Simulation summary

Q: What does r²SCAN+rVV10 give for As₂CdCs₂Rb₂ (space group R3̄m, no. 166)?
A: The size of the As NMR quadrupolar coupling CQ is 76.7 MHz and the max. NQR freq. (As) is 38.3 MHz.

Task: estimate the r²SCAN result for Ag₂EuInS₄ (space group I4̄2m, no. 121).
Answer: size of the S NMR quadrupolar coupling CQ 14.8 MHz and max. NQR freq. (S) 7.41 MHz

Q: What does r²SCAN+rVV10 give for BaBi₂In₂ (space group P6₃/mmc, no. 194)?
A: The size of the In NMR quadrupolar coupling CQ is 175 MHz, the max. NQR freq. (In) is 29.2 MHz, the Vzz(Bi) is -28.4 ×10²¹ V/m², the EFG asymmetry parameter η at the Bi site is 0.00, the size of the Bi NMR quadrupolar coupling CQ is 290 MHz and the max. NQR freq. (Bi) is 48.3 MHz.

Q: What does r²SCAN give for B₆Mn₂Sr (space group Immm, no. 71)?
A: The size of the Mn NMR quadrupolar coupling CQ is 14.6 MHz and the max. NQR freq. (Mn) is 4.22 MHz.

Task: estimate the r²SCAN result for Bi₃Hf₅Zn (space group P6₃/mcm, no. 193).
Answer: size of the Bi NMR quadrupolar coupling CQ 99.5 MHz and max. NQR freq. (Bi) 16.5 MHz

Task: estimate the r²SCAN result for AuLaSr (space group Cmcm, no. 63).
Answer: size of the La NMR quadrupolar coupling CQ 60.3 MHz and max. NQR freq. (La) 11.6 MHz

Task: estimate the r²SCAN result for Nb₂SnTa (space group P4₂/mmc, no. 131).
Answer: size of the Nb NMR quadrupolar coupling CQ 56.8 MHz, max. NQR freq. (Nb) 9.29 MHz, Vzz(Sn) 2.31 ×10²¹ V/m² and EFG asymmetry parameter η at the Sn site 0.10

Q: What does r²SCAN give for BaHfS3 (space group R-3c)?
A: The size of the Hf NMR quadrupolar coupling CQ is 195 MHz, the max. NQR freq. (Hf) is 41.8 MHz, the Vzz(S) is 2.21 ×10²¹ V/m², the EFG asymmetry parameter η at the S site is 0.64, the size of the S NMR quadrupolar coupling CQ is 3.71 MHz and the max. NQR freq. (S) is 1.98 MHz.